r2SCAN+U predicts that Cu3Mo2O9 in P-1 has a shear modulus of 26 GPa and a Young's modulus of 65 GPa.

DFT-PBEsol predicts that Ti3Nb3Ga2 in R32, #155 has a shear modulus of 53 GPa and a Young's modulus of 142 GPa.